r²SCAN+rVV10 run on (Sc, V):ZrO₂, antipolar orthorhombic Pbca, Sc/(all cations) = 6.25%, V/(all cations) = 6.25%, zero pressure, one Zr₂₈Sc₂V₂O₆₄ SQS (remark: not checked against measurements) finished: shortest cell edge in the pseudocubic setting = 5.000 Å, intermediate pseudocubic lattice parameter = 5.062 Å, longest pseudocubic axis = 5.231 Å
DFT (PBEsol) run on antipolar orthorhombic (Pbca) Hf0.5Zr0.5O2 with Ce on 12.5% of the cation sites, clamped to the polar phase's (001) plane at -2% biaxial strain, in its own lowest orientation, one quasi-random Hf14Zr14Ce4O64 cell (remark: not checked against measurements) finished: shortest cell edge in the pseudocubic setting = 4.985 Å, intermediate pseudocubic lattice parameter = 5.171 Å, longest pseudocubic axis = 5.281 Å